- MoTlOI4 in C2, sheet, 1 layer: DFT-r2SCAN (remark: not the ground state) VBM depth below vacuum 6.0 eV
- SbS2, substitutional Bi impurity at the S site (next to 1 Sb) in a sheet, 1/20 substitution: DFT-r2SCAN (remark: doubtful) VBM depth below vacuum 4.8 eV